Simulation summary

1. Mn on a Si site at the Σ5 (310)[001] symmetric tilt grain boundary of CaF2-type CoSi2, one solute atom per 0.89 nm²: RPBE (remark: not checked against measurements) segregation energy at the most stable site, relative to a substitutional site in bulk CoSi2 (negative = favorable segregation) -0.59 eV